DFT results

vacuum-separated HfO$_{2}$ (100) slab containing 8 cation planes and constructed from the tetragonal structure (space group P42/nmc), both surfaces with 2 × (2 F in place of one O) per 37 Å² cell each, indexed to a 3.6 Å × 3.6 Å × 5.2 Å cell by r²SCAN+rVV10 (remark: not checked against measurements; it may have no barrier to the lower form; only metastable; the k-mesh can miss a band edge) -> electron affinity (from the bulk band edge, mean of both faces) 4.80 eV
a free-standing (111) film of 5 cation layers cut from non-polar orthorhombic (Pbcn) ZrO2, indexed on a 5.0 × 5.6 × 5.2 Å cell, with 1 HF taken up on each face per 48 Å² cell by r²SCAN+rVV10 (remark: not checked against measurements; the Pbcn crystal isn't quite a minimum; it may have no barrier to the lower form; sensitive to the arrangement of H; only metastable; the k-mesh can miss a band edge) -> electron affinity (from the bulk band edge, mean of both faces) 2.85 eV
freestanding rutile-type TiO$_{2}$ (P42/mnm) nanosheet with (101) faces and a thickness of 6 cation layers, ε$_{∥}$ = -2% (biaxial), no surface passivation by r²SCAN+rVV10 (remark: not checked against measurements; the k-mesh can miss a band edge) -> electron affinity (from the bulk band edge, mean of both faces) 4.75 eV
vacuum-separated Hf$_{0.5}$Zr$_{0.5}$O$_{2}$ (100) slab containing 5 cation planes and constructed from the nonpolar orthorhombic structure (space group Pbcn), orientation given in the axes of a 4.9 × 5.7 × 5.2 Å cell, Hf planes alternating with Zr planes, both faces clean by HSE06 on r²SCAN+rVV10 geometries (remark: not checked against measurements; the k-mesh can miss a band edge) -> electron affinity (from the bulk band edge, mean of both faces) 2.40 eV
a free-standing (10-10) film of 9 cation layers cut from α (corundum, R-3c) Al2O3, indexed on a 4.8 × 4.8 × 13.0 Å cell, bare by one-shot HSE06 on r²SCAN+rVV10 orbitals and geometries (remark: not checked against measurements; the k-mesh can miss a band edge) -> electron affinity (from the bulk band edge, mean of both faces) 0.56 eV
freestanding rutile-type SnO$_{2}$ (P42/mnm) nanosheet with (110) faces and a thickness of 4 cation layers, ε$_{∥}$ = +2% (biaxial), no surface passivation by one-shot HSE06 on r²SCAN+rVV10 orbitals and geometries (remark: not checked against measurements; a one-shot gap may be too wide; the k-mesh can miss a band edge) -> electron affinity (mean of both faces) 6.42 eV, theoretical band gap (counting any surface states) 2.16 eV
unsupported w-ZnO(10$\bar{1}$0) film (P6_3mc, 6 cation layers), in-plane lattice constants optimized, areas taken before relaxation, unpassivated by one-shot HSE06 on r²SCAN+rVV10 orbitals and geometries (remark: not checked against measurements; the k-mesh can miss a band edge) -> electron affinity (from the bulk band edge, mean of both faces) 4.71 eV